With PET-MAD-S 1.6+D3(BJ) (machine-learned potential), we obtain for RbZnP (P63/mmc) an E_f of -0.57 eV/atom.